crystal; symmetry; theory; result
orthorhombic Mn8Si; Fmm2; r²SCAN; formation energy per atom -0.07 eV per atom
NiV11O18; P1; HSE06; magnetization M 0.10 Bohr magnetons per atom